DFT results

DFT (r2SCAN) run on Mn5Pd (space group Cmmm) finished: surface energy of the most stable facet and termination = 1.53 J m-2, work function Φ for the most stable facet and termination = 3.87 eV
DFT (r2SCAN) run on Zr3GeN (space group Cmcm) finished: surface energy of the most stable facet and termination = 1.62 J m-2, work function Φ for the most stable facet and termination = 3.77 eV
DFT (r2SCAN) run on rock-salt ZrN (space group Fm-3m, no. 225) finished: surface energy of the most stable facet and termination = 1.55 J m-2, work function Φ for the most stable facet and termination = 2.09 eV
r2SCAN+rVV10 run on CuBa2O3 (space group Immm, no. 71) finished: surface energy of the most stable facet and termination = 0.61 J m-2
DFT (r2SCAN) run on Y4TeS2 (space group R-3m, no. 166) finished: surface energy of the most stable facet and termination = 0.65 J m-2, work function Φ for the most stable facet and termination = 2.88 eV
DFT (r2SCAN) run on Pb2PdZr6 (space group P-62m, no. 189) finished: surface energy of the most stable facet and termination = 1.31 J m-2, work function Φ for the most stable facet and termination = 4.16 eV
DFT (r2SCAN) run on AlMnY (space group Imma, no. 74) finished: surface energy of the most stable facet and termination = 1.07 J m-2, work function Φ for the most stable facet and termination = 3.17 eV
DFT (r2SCAN) run on Nb3Hf2Si4 (space group P41212, no. 92) finished: surface energy of the most stable facet and termination = 2.01 J m-2, work function Φ for the most stable facet and termination = 4.44 eV
DFT (r2SCAN) run on GaLa3N (space group Pm-3m, no. 221) finished: surface energy of the most stable facet and termination = 0.71 J m-2, work function Φ for the most stable facet and termination = 2.56 eV
DFT (r2SCAN) run on Tc3NaSb2 (space group C2/m, no. 12) finished: surface energy of the most stable facet and termination = 0.28 J m-2
DFT (r2SCAN) run on Au3Sc2Li (space group P4/mmm, no. 123) finished: surface energy of the most stable facet and termination = 0.47 J m-2, work function Φ for the most stable facet and termination = 2.70 eV
DFT (r2SCAN) run on Hf11N12 (space group P-1, no. 2) finished: surface energy of the most stable facet and termination = 1.47 J m-2, work function Φ for the most stable facet and termination = 2.22 eV
r2SCAN+rVV10 run on InFe2Y6 (space group Immm, no. 71) finished: surface energy of the most stable facet and termination = 1.08 J m-2, work function Φ for the most stable facet and termination = 3.26 eV
r2SCAN+rVV10 run on InSb2Te4 (space group R-3m, no. 166) finished: surface energy of the most stable facet and termination = 0.17 J m-2, work function Φ for the most stable facet and termination = 4.66 eV
r2SCAN+rVV10 run on FeAcN2 (space group P3121, no. 152) finished: surface energy of the most stable facet and termination = 1.38 J m-2
DFT (r2SCAN) run on PtSr4 (space group Cmce, no. 64) finished: surface energy of the most stable facet and termination = 0.33 J m-2, work function Φ for the most stable facet and termination = 2.54 eV
DFT (r2SCAN) run on Hf5BN4 (space group Cmcm, no. 63) finished: surface energy of the most stable facet and termination = 1.47 J m-2, work function Φ for the most stable facet and termination = 1.81 eV
r2SCAN+rVV10 run on Zr3GeTe3 (space group I4132) finished: surface energy of the most stable facet and termination = 0.73 J m-2, work function Φ for the most stable facet and termination = 4.41 eV
DFT (r2SCAN) run on BiIn2La (space group P4/mmm, no. 123) finished: surface energy of the most stable facet and termination = 0.39 J m-2, work function Φ for the most stable facet and termination = 4.05 eV
DFT (r2SCAN) run on Al3Fe2Si (space group Fd-3m, no. 227) finished: surface energy of the most stable facet and termination = 1.39 J m-2
DFT (r2SCAN) run on Zr2Hf2C3 (space group C2/m, no. 12) finished: surface energy of the most stable facet and termination = 2.08 J m-2, work function Φ for the most stable facet and termination = 3.41 eV
DFT (r2SCAN) run on Ti3N2 (space group R-3c, no. 167) finished: surface energy of the most stable facet and termination = 2.17 J m-2, work function Φ for the most stable facet and termination = 3.42 eV
DFT (r2SCAN) run on CeRh2Au (space group P4/mmm) finished: surface energy of the most stable facet and termination = 1.23 J m-2, work function Φ for the most stable facet and termination = 3.94 eV
DFT (r2SCAN) run on BiSc2S (space group Pnma, no. 62) finished: surface energy of the most stable facet and termination = 0.78 J m-2, work function Φ for the most stable facet and termination = 4.11 eV